First-principles data

Compound & Case & Functional & Remark & ¹⁷O quadrupolar coupling constant C_Q [MHz] & Asymmetry parameter η of the electric field gradient tensor \\
\hline
InGaZnO4 in the amorphous state & O atom (bonded to 3 In and 1 Zn; 3.90 Å from the defect) at an O vacancy holding two H (charge 0; as two H on metals; the missing O was bonded to 1 Ga and 2 Zn; nearest metals Zn at 1.5 Å, Zn at 2.7 Å, Zn at 2.8 Å, Zn at 3.5 Å and Ga at 3.5 Å) & r²SCAN & such values missed their lab check; a learned potential made the glass; the structure isn't a minimum in HSE06; includes a lasting rearrangement of the glass & 2.09 & 0.23 \\